First-principles data

Si dangling-bond defect with one Si-O and two Si-Si back bonds near the interface between the HfO₂/SiO₂ gate dielectric and Si(001) (model 2), distance from interface 1 0.6 Å, within Si, upper (001) face adjoining SiO₂ by hybrid DFT (HSE06) (remark: one site in one model; this method missed its lab check) => A_iso(29Si) of the atom with the highest spin population, q = 0 -429.7 MHz
Si vacancy with added 3 H near the interface of HfO2/SiO2 on Si0.75Ge0.25(001) strained to Si, 3.1 Å inside Si₀.₇₅Ge₀.₂₅ from interface 1, the top Si₀.₇₅Ge₀.₂₅ (001) surface capped by SiO₂ by hybrid DFT (HSE06) (remark: one site in one model; this method missed its lab check) => A_iso(29Si) of the atom with the highest spin population, q = 0 -297.2 MHz
V_O defect in the interface region of SiO₂ on Si(110), distance to interface 2 = 3.4 Å, in a-SiO₂, Si coordination number 2 by hybrid DFT (HSE06) (remark: one site in one model; this method missed its lab check) => A_iso(29Si) of the atom with the highest spin population, q = +1 -1077.0 MHz
interstitial H near the interface of Si3N4 on Si(001), 0.5 Å into the Si from interface 1, bonded to 1 N at charge +1, bonded to 2 Si at charge -1 by hybrid DFT (HSE06) (remark: one site in one model; the H stays a proton, with its electrons on the stack's own atoms; this method missed its lab check) => A_iso(29Si) of the atom with the highest spin population, q = 0 -293.0 MHz
H interstitial near the HfO₂–Si(001) interface, 0.9 Å into the Si from interface 1, the upper (001) face of Si against HfO2, bonded to 1 O at charge +1, bonded to 1 Si at charge -1 by hybrid DFT (HSE06) (remark: one site in one model; this method missed its lab check) => A_iso(29Si) of the atom with the highest spin population, q = 0 -89.4 MHz
Si_C defect near the polar-face SiO₂/4H-SiC interface, site bound to 4 Si in 4H-SiC, 6.4 Å from interface 1, where its (0001) silicon face meets SiO₂ by hybrid DFT (HSE06) (remark: one site in one model; this method missed its lab check) => A_iso(29Si) of the atom with the highest spin population, q = +1 -3.2 MHz
oxygen vacancy near the a-SiO₂/a-InGaZnO₄ interface (model 2), 0.4 Å from interface 1 in a-SiO₂, coordinated by 2 In and 1 Si by hybrid DFT (HSE06) (remark: one site in one model; this method missed its lab check) => A_iso(29Si) of the atom with the highest spin population, q = +1 -425.8 MHz
O vacancy near the interface of monoclinic-phase HfO₂(001) on an amorphous SiO₂ layer, distance to interface 1 = 3.4 Å, in a-SiO₂, Si coordination number 2 by hybrid DFT (HSE06) (remark: one site in one model; this method missed its lab check) => A_iso(29Si) of the atom with the highest spin population, q = -1 -1064.4 MHz
Ge vacancy near the heterointerface of Si₀.₇₅Ge₀.₂₅ coherently grown on Si(001), 7.6 Å into Si₀.₇₅Ge₀.₂₅ from interface 1, local environment 2 Ge + 2 Si by hybrid DFT (HSE06) (remark: one site in one model; this method missed its lab check) => A_iso(29Si) of the atom with the highest spin population, q = -1 -412.6 MHz
N vacancy in the near-interface region of a SiO₂/Si₃N₄ heterostructure, distance to interface 2 = 0.3 Å, in a-Si₃N₄, Si coordination number 3 by hybrid DFT (HSE06) (remark: one site in one model; this method missed its lab check) => A_iso(29Si) of the atom with the highest spin population, q = 0 -950.0 MHz
a Si vacancy near the interface of Si4O5N2 on Si(001), 5.0 Å into the Si from interface 2, at a site bonded to 4 Si by hybrid DFT (HSE06) (remark: one site in one model; this method missed its lab check) => A_iso(29Si) of the atom with the highest spin population, q = +1 -254.0 MHz
vacant Si site near the interface between a SiO₂ overlayer and Si₀.₇₅Ge₀.₂₅(001) constrained to the in-plane lattice of Si, distance from interface 2 into Si₀.₇₅Ge₀.₂₅ = 2.0 Å, 4 bonds to Si by hybrid DFT (HSE06) (remark: one site in one model; the defect moves or rebonds away from this site; this method missed its lab check) => A_iso(29Si) of the atom with the highest spin population, q = -1 -178.8 MHz
•Si≡(Ge,O,Si) dangling bond near the interface of the HfO₂/SiO₂/Si₀.₅Ge₀.₅(001) stack with the Si₀.₅Ge₀.₅ strained to Si, 0.6 Å inside Si₀.₅Ge₀.₅ from interface 1, the top Si₀.₅Ge₀.₅ (001) surface capped by SiO₂ by hybrid DFT (HSE06) (remark: one site in one model; this method missed its lab check) => A_iso(29Si) of the atom with the highest spin population, q = 0 -494.7 MHz
Si_3≡Si• + Cl near the Al₂O₃/Si(001) interface, distance from interface 1 0.9 Å, within Si, upper (001) face adjoining Al₂O₃ by hybrid DFT (HSE06) (remark: one site in one model; this method missed its lab check) => A_iso(29Si) of the atom with the highest spin population, q = -1 -10.0 MHz
O vacancy near the interface of SiO₂ on Si-strained Si₀.₅Ge₀.₅(001), distance to interface 2 = 0.7 Å, in a-SiO₂, Si coordination number 2 by hybrid DFT (HSE06) (remark: one site in one model; this method missed its lab check) => A_iso(29Si) of the atom with the highest spin population, q = +1 -428.1 MHz
O vacancy near the amorphous Al₂O₃/amorphous SiO₂ interface, 0.6 Å from interface 1 in a-Al₂O₃, coordinated by 1 Al and 1 Si by hybrid DFT (HSE06) (remark: one site in one model; this method missed its lab check) => A_iso(29Si) of the atom with the highest spin population, q = +1 -904.5 MHz